TASK predicts that an As dangling bond (backed by one Al, one Ga and one In) with added Cl near the interface of Al2O3 on As-terminated In0.5Ga0.5As(001) (in the In0.5Ga0.5As layer, 0.8 Å from its lower arsenic-terminated (001) boundary with Al2O3 (interface 2)) (remark: one site in one model; shallow levels aren't counted; a lower structure may be missing; the passivant doesn't stay bonded at the defect; includes a wider rearrangement of the stack; the defect moves or rebonds away from this site) has a stable charge from the valence band maximum to the conduction band minimum of In0.5Ga0.5As of -2 e.